Calculated properties

Crystal  System  Functional  Remark  Result
SiH₃-SiH₃ + F⁻ in water, Si-Si bond cleavage (cluster model of silicon)  no added explicit waters, c(etchant) = 1 mol dm⁻³, via an associative pathway  ωB97M-V/C-PCM//B3LYP-D4  this method missed its lab check; the change with temperature is unreliable; rough, as its top isn't a saddle; with so few waters the barrier may be far off  log10 of the Eyring rate per bond in s⁻¹ (80 °C, 1 mol/L of etchant) 7.6
the aqueous cleavage of the Si-Si bond of SiF3-SiH2OH (a cluster model of silicon) by water  3 further explicit waters, in pure water, associative path  LC-ωPBE-D3(BJ)/SMD//B3LYP-D4  this method missed its lab check; the change with temperature is unreliable  log10 of the Eyring rate per bond in s⁻¹ (80 °C, in pure water) -4.2; log10 of the Eyring rate per bond in s⁻¹ (160 °C, in pure water) -2.6